Simulation summary

r²SCAN predicts that YPtZn$_{2}$ (Cmcm, no. 63) has a volume of 18 Å³ per atom.
r²SCAN gives Sc$_{4}$Cu$_{2}$ZnGa (R-3m, no. 166) a volume of 18 Å³ per atom.
r²SCAN gives Y$_{7}$GeS$_{5}$ (Cmcm, no. 63) a volume of 22 Å³ per atom.
r²SCAN predicts that Sc$_{2}$NiP (Amm2, no. 38) has a volume of 17 Å³ per atom.
r²SCAN predicts that CaMg$_{14}$Zr (P-6m2, no. 187) has a volume of 24 Å³ per atom.
r2SCAN+rVV10 gives CaInSe$_{2}$ (P4/mmm, no. 123) a volume of 25 Å³ per atom.
r2SCAN+rVV10 predicts that BaP2 (C2/m) has a volume of 32 Å³ per atom.
r²SCAN gives NbV$_{2}$Ga$_{2}$ (P4/mbm, no. 127) a volume of 15 Å³ per atom.